{"formula": "amorphous SiO2 of ordinary density, built by bond switching", "case": "one HF molecule, at one cell's bottleneck, in a ring of 8 Si and 8 O atoms, centred 1.98 Å from the nearest atom of the undisturbed glass, closest contact H to O 1.60 Å", "xc": "rev-vdW-DF2 on r2SCAN+rVV10 geometries", "remark": "not checked against measurements; the glass is a bond-switching model", "overall permeation barrier along the optimal minimum-energy path (MEP) through the glass, referenced to the isolated gas species [eV]": 0.17, "percolation barrier for diffusion through the glass, measured from the deepest site [eV]": 0.68}
{"formula": "the reaction Ir(EtCp)(chd)* → Ir(cyclo[CH2CHCHCHCHCH])(EtCp)* + H* on Ir(111) precovered with 5.6 NH per nm²", "case": "1.61 nm² cell, chd: 1,3-cyclohexadiene", "xc": "harmonic transition-state theory on r2SCAN+rVV10//rev-vdW-DF2", "remark": "the same calculation in rev-vdW-DF2 missed its lab check on clean surfaces' barriers; the layer rearranges into a lower form than its reference; counts from the reactant's rearranged layer; the search may have missed a lower arrangement of the layer; may be too fast, as any rise to the separated fragments isn't counted", "log10(k_f/s⁻¹) at 200 °C": 2.3, "log10(k_f/s⁻¹) at 300 °C": 4.2, "log10(k_f/s⁻¹) at 400 °C": 5.5}
{"formula": "the reaction TaF* → Ta* + F* on Si-terminated TaSi2(10-12) precovered with 3.9 Cl per nm²", "case": "1.53 nm² cell", "xc": "rev-vdW-DF2", "remark": "this method puts whole depositions too far uphill; an adsorbed state may be short-lived", "ΔE_rxn (species adsorbed separately) [eV]": 1.20}
{"formula": "ZrSiO4", "sg": "I41/amd", "case": "Re on Zr's site", "xc": "G0W0 from r2SCAN + r2SCAN relaxation energies", "remark": "spin-orbit coupling matters here, and is left out; less sure for a partly filled d or f shell; the host's gap may be too narrow; not converged with the cell's size; not checked against measurements", "(3+/2+) defect level above the top of the valence band [eV]": 1.14}
{"formula": "bare, unpassivated (101) surface of the anatase polymorph of TiO₂", "case": "I atom (in H2ISi; bonded to Si, and to Ti of the surface) of reacted SiH2I2 (split into H2ISi (on O and Ti) and I (on Ti)), coverage = 0.86/nm2", "xc": "HSE06 ΔSCF on r2SCAN+rVV10 geometries", "remark": "its lab check passed, but had no case like this; other products may be lower", "I 3d5/2 core ionization energy (relative to the vacuum level of the surface with no adsorbate, calibrated using one experimental peak) [eV]": 625.67}
{"formula": "aqueous conversion of [Ba(C2H7O7P2)(H2O)6]⁺ (dodecahedral, singlet, ligand bound by 2 phosphoryl O, protonated at alcohol O and phosphoryl O ×3) to [Ba(C2H7O7P2)(H2O)7]⁺ (capped square antiprismatic, singlet, ligand bound by 1 alcohol OH and 1 phosphoryl O, protonated at coordinated alcohol O and phosphoryl O ×3)", "case": "balanced by liquid water; ligand, in any protonation state: 1-hydroxyethane-1,1-diphosphonate", "xc": "LC-ωPBE-D3(BJ)/SMD//B3LYP-D4 with no outer waters", "remark": "not checked against measurements", "standard free energy change ΔG° at 25 °C [kJ mol⁻¹]": 25.7}
{"formula": "Pb adatom on freestanding 1H-MoS₂ (monolayer) with one Mo atom substituted by Nb", "xc": "r2SCAN+rVV10", "remark": "not checked against measurements", "cross-layer diffusion barrier starting at the landing site [eV]": 7.87}
{"formula": "an O vacancy with added H and F near the interface of Al2O3 on GaN(0001)", "case": "0.8 Å into the amorphous Al2O3 from interface 1, the Ga face, (0001), of GaN against Al2O3", "xc": "HISS", "remark": "one site in one model; the same calculation in HSE06 missed its lab check", "thermodynamic charge transition level ε(+2/0) referenced to the GaN valence band maximum [eV]": 2.82}
{"formula": "amorphous indium gallium zinc oxide with an atomic ratio of In:Ga:Zn = 1:1:2", "case": "In atom (with a share of the trapped electrons; neighbours O at 2.15, 2.24, 2.32 and 2.33 Å; nearest metal Zn at 2.67 Å; 1.89 Å from the defect) at an O vacancy with one H 3.7 Å away (charge -1; as H on metal; the missing O was bonded to 2 Ga and 1 Zn; the metals nearest to the vacant site are Zn at 1.4 Å, In at 1.9 Å, Zn at 2.3 Å, Ga at 3.0 Å and Zn at 3.3 Å)", "xc": "HSE06 ΔSCF on r2SCAN geometries", "remark": "not checked against measurements; a learned potential made the glass; metals trap two of the electrons, and in HSE06 such forms are almost never as stable as charge +1; without the cell's charged background, about 0.2 eV higher per unit of positive charge", "In 3d chemical shift in binding energy, referenced to the average of all In sites in the defect-free film [eV]": -0.47}
{"formula": "reaction SiH3N(CH3)2* → SiH2N(CH3)2* + H* on Si-terminated PtSi(011) (axes b < a < c) precovered with 3.8 CH2CHCH2 per nm²", "case": "lateral cell area: 1.58 nm²", "xc": "harmonic transition-state theory on rev-vdW-DF2", "remark": "this method missed its lab check on clean surfaces' barriers; any barrier to entering the layer is left out; may be too fast, as any rise to the separated fragments isn't counted", "log10 of the reactive sticking coefficient at 300 °C, neglecting site blocking by the layer": -6.6}
{"formula": "α-GeSe", "sg": "#62", "case": "Bi on the Ge site, μ_i = μ_i(pure element) for every species", "xc": "rev-vdW-DF2 with HSE06 band edges", "remark": "not checked against measurements", "formation energy for E_F in the middle of the band gap [eV]": 0.34, "preferred defect charge q with the electron chemical potential at mid-gap [e]": 1}
{"formula": "[Co(C₂H₄NO₂)₂(H₂O)₂]+ (solvent: water)", "case": "octahedral, singlet, ligand bound by 2 amine N and 2 carboxyl O; ligand, in any protonation state: glycinate", "xc": "ωB97M-V/SMD//B3LYP-D4 with 12 explicit outer waters", "combined IAO charge of all outer-sphere H2O molecules [e]": 0.25}
{"formula": "surface-hydroxylated (0001) α-Al₂O₃ (areal density of bridging OH = 15.3 nm⁻²)", "case": "F atom (in a molecule with no bond to the surface; bonded to Cl; accepting 2 H bonds from O; one of 2 alike) of intact adsorbed ClF3, coverage = 0.73/nm2", "xc": "r2SCAN on r2SCAN+rVV10 geometries", "remark": "less sure, as electrons probably drifted into a level that the hole pulls down", "Bader charge on F in the core-hole state, including the charge of the hole [e]": 0.04, "ΔN_Bader of the adsorbate (core-hole state minus ground state, overestimates charge transfer)": 0.27}
{"formula": "a-In-Si-O (In:Si = 5:1) containing an H_i defect", "case": "155-atom cell, configuration 3, Fermi energy at the conduction band edge, ½H₂ reference", "xc": "DFT-r2SCAN", "remark": "a learned potential made the glass; not checked against measurements", "formation energy of the most favorable site in the +1 charge state [eV]": -1.47, "formation energy at the energetically preferred site for net charge -1, taking only the hydride form for the -1 state [eV]": 0.42}
{"formula": "vacancy-compensated Sc-doped Pca2₁ HfO₂, Sc on 6.25% of cation sites and vacancies on 1.56% of O sites", "case": "film orientation (001), biaxial strain +2%, one Hf₃₀Sc₂O₆₃ SQS, switching path: uniform, via Pbcm, oxygen through the cation planes", "xc": "HSE06 on r2SCAN+rVV10 geometries", "theoretical bandgap energy (at the transition state) [eV]": 4.77}
{"formula": "thermal ALD of molybdenum on Mo(110) from molybdocene dichloride, then N₂H₄", "case": "doses: 10 Pa for 2 s then 100 Pa for 10 s, with 5 s purges", "xc": "a mean-field microkinetic model on optB88-vdW//rev-vdW-DF2 (worse than guessing on published processes)", "remark": "this model missed its lab check; the precursor already loosens a ligand as it lands; the model has no sink for the precursor's carbon, so any that stays limits growth; saturation is unsure, as dense layers rebuild the surface; no growth of Mo, with solid MoN favoured; that may be false, as this functional puts deposition too far uphill", "net Mo deposition per ALD cycle at 400 °C [atoms/nm²]": 0.055}
{"formula": "β-phase Si₃N₄(0001), clean and reconstructed", "case": "one impact of a neutral 25 eV H atom, normal incidence, impact parameters 1.78 Å to N (0.8 Å deep) and 0.46 Å to Si (1.9 Å deep), slab at 0 K, depth measured from the topmost host atom, positive inward", "xc": "r2SCAN molecular dynamics", "remark": "one trajectory, not a mean", "ΔPE at 65.4 fs [eV]": 0.77}
{"formula": "YF3(010)", "case": "ligand transfer F* + Sn(acac)2 → acac* + SnF(acac), which hands acac to a top Y atom (originally bonded to 8 F), 1.66 nm² cell", "xc": "r2SCAN+rVV10", "length of the newly formed O-Y bond in the product [Å]": 2.21}
{"formula": "initially bare Cu(110), then modified (added Cl: 8.4 per nm²)", "case": "recoil ejection of Cu from the surface, kick along the outward normal to the Cu atom, which has 7 Cu-Cu and 2 Cu-Cl bonds to the surface and lies 1.82 Å below the highest atom, 0.72 nm² cell at 0 K, one trajectory after a recoil of 6.24 eV", "xc": "r2SCAN molecular dynamics", "polar ejection angle θ of CuCl₂ at the moment of escape [degrees]": 12, "in-plane translational energy of CuCl₂ on leaving the surface [eV]": 0.02, "rotational and vibrational kinetic energy of CuCl₂ on leaving the surface [eV]": 0.84, "kinetic energy E_k of the slab as the CuCl₂ comes free of the surface [eV]": 0.36, "maximum substrate atom displacement at the moment of CuCl₂ escape [Å]": 0.27}
{"formula": "the reactant complex of the gas-phase ligand exchange Ir(acac)(cod) + BCl3 → Ir(cod)Cl + BCl2OC(CH3)(CHC(CH3)(O))", "case": "singlet; acac: acetylacetonate, cod: 1,5-cyclooctadiene", "xc": "ωB97X-D3(BJ)", "S_rel (298 K, 1 bar, separated reactants as zero) [J/(mol K)]": -183.8, "r(C–B) for the extra bond linking the two reactants [Å]": 1.68, "MBO of the extra C–B bond between the two reactants": 0.85, "net charge of the first reactant fragment from Hirshfeld population analysis [e]": 0.35}
{"formula": "the gas-phase ligand exchange Ir(CH2CHCHCH2)Cp + Al(CH3)3 → Ir(CH2CHCHCH2)(CH3) + Al(CH3)2Cp", "xc": "ωB97M-V//ωB97X-D3(BJ)", "remark": "not checked against measurements", "H(products) − H(reactants) at 298 K [kJ mol⁻¹]": 184.1, "reaction Gibbs energy Δ_rG at 100 °C and 1 bar [kJ mol⁻¹]": 175.0, "reaction Gibbs energy Δ_rG at 200 °C and 1 bar [kJ mol⁻¹]": 172.5, "reaction Gibbs energy Δ_rG at 300 °C and 1 bar [kJ mol⁻¹]": 169.9, "reaction Gibbs energy Δ_rG at 400 °C and 1 bar [kJ mol⁻¹]": 167.3}
{"formula": "amorphous indium gallium zinc oxide with an atomic ratio of In:Ga:Zn = 2:1:3", "case": "O atom (bonded to 2 In and 2 Zn at 2.01 to 2.24 Å), non-defective cell, melt-quench realization 3", "xc": "r2SCAN with semicore states", "remark": "such values missed their lab check; a learned potential made the glass", "¹⁷O C_Q [MHz]": 3.20}
{"formula": "amorphous oxide of In and Zn in the atomic ratio 1:3", "case": "O atom (bonded to 1 In and 3 Zn at 1.90 to 2.17 Å), non-defective cell, melt-quench realization 5", "xc": "LAK on r2SCAN geometries", "remark": "such values missed their lab check; a learned potential made the glass", "¹⁷O C_Q [MHz]": 1.02}
{"formula": "gaseous Mo(NtBu)Cl", "case": "name: (tert-butylimido)chloromolybdenum", "xc": "CCSD(T)//ωB97X-D3(BJ)", "remark": "not checked against measurements; spin-contaminated", "first vertical ionization energy [eV]": 7.94}